Sn2TeSe3 [Pmn21, no. 31] by r²SCAN+rVV10 -> calculated E_gap 0.00 eV
Sc4Co2RuSn [R-3m, no. 166] by DFT-r2SCAN -> volume 17.8 Å³ per atom
SrPdAs2 [Cmcm, no. 63] by DFT-r2SCAN -> L* 76, color coordinate a* 2, b* value 17, chroma C* 17
LiMn(HPO4)2 [P21212, no. 18] by r²SCAN+U -> principal EFG component Vzz at the P site 2.75 ×10²¹ V/m², EFG asymmetry parameter η at the P site 0.43
YPd4Ge [Pmma, no. 51] by DFT-r2SCAN -> maximum ρλ over the transport axes 44.7 ×10⁻¹⁶ Ω m²
NbS3 [P21/m] by r²SCAN+rVV10 -> principal EFG component Vzz at the Nb site 4.53 ×10²¹ V/m², EFG asymmetry parameter η at the Nb site 0.15, Nb NQCC (absolute value) 35.1 MHz, maximum niobium nuclear quadrupole resonance (NQR) frequency 5.84 MHz
Ho3ReB7 [Cmcm] by DFT-r2SCAN -> net magnetisation without the 4f contribution 0.24 μB per formula unit, magnetization μ₀M without 4f moments 0.022 T, degree of spin polarisation at the Fermi energy in per cent (4f moments omitted) -49
Na2SrVO(PO4)2 [Pnma, no. 62] by r²SCAN+U -> effective density of states in the valence band at 300 K 7.8e+20 cm⁻³, spacing between the uppermost valence band and the next one of like spin 0.00 eV, energy spacing ΔE between the α- and β-spin valence-band tops 1.05 eV
BaPd4SbAs2 [P4/mmm, no. 123] by DFT-r2SCAN -> plasma frequency 4.46 eV, RMS Fermi velocity 5.83 ×10⁵ m/s, ρ0 × λ 14.9 ×10⁻¹⁶ Ω m², lowest free-carrier plasma energy 3.73 eV, plasma frequency along the direction where it is highest 4.78 eV, resistivity–mean free path product along the best axis 12.8 ×10⁻¹⁶ Ω m²
Zn2InGa9 [P6/mmm, no. 191] by DFT-r2SCAN -> L* 94, color coordinate a* 0.00, b* value 0.00, chroma C* 0.00
Nd4MgIr [F-43m, no. 216] by DFT-r2SCAN -> L* 81, color coordinate a* -2, b* value 3, chroma C* 3
HoMnB4 [Pbam] by DFT-r2SCAN (remark: metallic, and in good metals electrons carry most of the heat) -> Pugh ratio (K/G) 0.98, longitudinal sound velocity 7.78 km s⁻¹, transverse speed of sound 5.12 km s⁻¹, mean sound speed 5.60 km s⁻¹, Debye temperature 786 K, minimum phonon thermal conductivity 2.2 W/m·K